Task: estimate the r2SCAN+rVV10 result for the clean GaAs(110) surface after uptake of 17.7 Br atoms/nm² (1.35 nm² slab cell) (remark: a lower structure may exist; a rebuilt layer, which a real surface needn't reach; from a provisional projection).
Answer: mean As–Ga back-bond ICOHP on the unmodified surface (bonds that stay intact, surface As later lifted and bonded to 1 added Br) -4.64 eV and mean ICOHP per surviving As–Ga back bond on the modified surface (lifted surface As bonded to 1 of the added Br atoms) -5.28 eV